DFT results

We ran RPBE//rev-vdW-DF2 on NO adlayer on Al-terminated NiAl(100) (simulation cell of 1.0 nm² in the surface plane) (remark: not checked against measurements) and found that its adsorption energy per adsorbate averaged over the adlayer, 1.0 per square nanometre, negative if bound is -3.18 eV, its adsorption energy per adsorbate averaged over the adlayer, 3.0 per square nanometre, negative if bound is -3.00 eV and its adsorption energy per adsorbate averaged over the adlayer, 6.0 per square nanometre, negative if bound is -2.82 eV.